Calculated properties

## AuLaSe2 (100) surface (space group #57), a half-occupied layer of Au termination above Se, from the bulk band edges
HSE06 hybrid DFT results
electron affinity χ: 3.8 eV

## CaO2Zn (010) surface (space group #33), O termination above CaZn, O and CaZnO, from the bulk band edges
r2SCAN meta-GGA results
electron affinity χ: 2.2 eV